- substitutional Cl at the O site in amorphous InGaZnO4 quenched at 3 K/ps, EF − E_CBM = 0, vs. ½Cl2 and ½O2: DFT (r2SCAN) (remark: a learned potential made the glass; not checked against measurements; some of its traps are shallow in r2SCAN, and may ionise in a larger cell) formation energy spread (1σ) over sites at charge -1 0.64 eV
- nitrogen incorporated in place of oxygen in an amorphous oxide of In, Ga and Zn in the atomic ratio 4:1:1, EF − E_CBM = 0, vs. ½N2 and ½O2: DFT (r2SCAN) (remark: a learned potential made the glass; not checked against measurements, and a related check on crystals missed; a single hole may be bound too weakly) formation energy spread (1σ) over sites at charge 0 0.18 eV
- Cl interstitial in amorphous In-Ga-Zn-O (In:Ga:Zn = 4:2:3), Fermi energy at EC, chemical potential set by ½Cl2: HISS (remark: a learned potential made the glass; not checked against measurements) formation energy spread (1σ) over sites at charge -1 0.46 eV
- V_O filled by two H in amorphous In-Ga-Zn-O, In:Ga:Zn = 3:1:2, EF − E_CBM = 0, vs. ½O2 and ½H2: DD-PBE0 (remark: a learned potential made the glass; not checked against measurements) formation energy spread (1σ) over sites at charge +2 0.46 eV, formation energy spread (1σ) over sites at charge 0 0.37 eV